Simulation summary

* a regular Si atom (as a self-trapping site) near the interface of HfO2/SiO2 on Si0.75Ge0.25(001) strained to Si, 2.4 Å into the amorphous SiO2 from interface 4, the lower (001) face of Si0.75Ge0.25 against SiO2, at a site bonded to 4 O: hybrid DFT (HSE06) (remark: one site in one model) M_tot (spin) for charge state 0 0.00 μB
* YF3 (010) surface, ligand transfer F* + HCl → Cl* + HF, which hands Cl to a top Y atom (originally bonded to 8 F), 1.66 nm^2 surface supercell: r2SCAN+rVV10 chlorine-yttrium distance in the transition-state geometry, for the bond that forms 3.81 Å, hydrogen-fluorine distance in the transition-state geometry, for the bond that forms 1.08 Å, interatomic H-Cl distance in the activated complex (bond cleaved by the reaction) 1.59 Å, interatomic F-Y distance in the activated complex (bond cleaved by the reaction) 3.74 Å, lower bound on the barrier's imaginary frequency along the reaction coordinate at the transition state 60 cm^-1
* cubic Y2O3, hafnium at the yttrium position complexed with fluorine at the oxygen position (Hf_{Y}–F_{O}), charge -2, spin 1, on the Y site with 6 O at a mean 2.28 Å, about C1 symmetry, nucleus: Hf with 5 O at 2.09 to 2.24 Å, part of the defect, 3.72 Å from the atom with the most spin: hybrid DFT (HSE06) (remark: hardly checked against measurements for such a metal; the isotropic part lacks core polarization) ¹⁷⁷Hf Fermi contact hyperfine interaction -8.38 MHz, ¹⁷⁷Hf dipolar HFC A_dip (A∥ = A_iso + 2A_dip) 4.10 MHz
* pristine tantalum (110) substrate, In atom (in CH3In; bonded to C, and to 3 Ta of the surface) of reacted InMe3 (split into CH3In (on Ta) and 2 × CH3 (on Ta)), at a coverage of 0.81/nm²: r2SCAN ΔSCF on r2SCAN+rVV10 geometries (remark: its lab check passed, but had no case like this; its calibration, in a metal, may not carry over; other products may be lower) In 3d5/2 BE (vs. EF, one-point calibration to experiment) 443.69 eV
* Ca on Ga's site with added H near the interface of Al2O3 on GaN(0001), 3.3 Å deep in GaN, interface 1, Ga-face (0001) GaN/Al2O3: hybrid DFT (HSE06) (remark: one site in one model; its depth differs with its charge; not checked against measurements) binding energy (positive if bound) relative to interstitial H 5.1 Å into the GaN, Fermi level at mid-gap of GaN 1.67 eV, E_bind(H) w.r.t. H_i 5.1 Å into GaN, positive if bound, EF at CBM(GaN) 0.98 eV
* a-Al2O3 functionalized with OH at 7.2 groups/nm², C atom (bonded to 2 H, N and C; one of 4 alike) of intact adsorbed Hf(NEtMe)4, at a coverage of 0.45/nm²: HSE06 ΔSCF on r2SCAN+rVV10 geometries (remark: its lab check passed, but had no case like this; one small patch, and a learned potential made the glass; the surface is metastable, as it has a lower form; at best metastable, as a reacted form is lower) C 1s core ionization energy (relative to the vacuum level of the surface with no adsorbate, calibrated using one experimental peak) 290.65 eV
* diamond cubic Si, substitutional aluminum complexed with substitutional aluminum (Al_{Si}–Al_{Si}), M_tot = 0 μ_B at q = 0, M_tot = 1 μ_B at q = -1: DD-r2SCAN + one-dimensional multiphonon theory with HSE06 coupling (remark: from an extrapolated curve; such values missed their lab check badly, and real capture can be far faster) electron trapping cross-section at 300 K, direct multiphonon mechanism, trap charge 0 before capture 1.2e-18 cm², σp (direct multiphonon, 300 K, q = -1) 1.2e-14 cm²
* a-GaZnO (Ga:Zn = 1:5), O atom (bonded to 4 Zn; 3.60 Å from the defect) at an O vacancy holding one H (charge -1; as H on metal; the missing O was bonded to 1 Ga and 2 Zn; nearest metals Ga at 1.5 Å, Zn at 1.5 Å, Zn at 1.9 Å, Zn at 3.1 Å and Zn at 3.2 Å): LAK on r2SCAN geometries (remark: such values missed their lab check; a learned potential made the glass; it may ionize in a larger cell; metals trap two of the electrons, and in HSE06 such forms are almost never as stable as charge +1; the sign means little, as η is near 1) ¹⁷O C_Q 2.46 MHz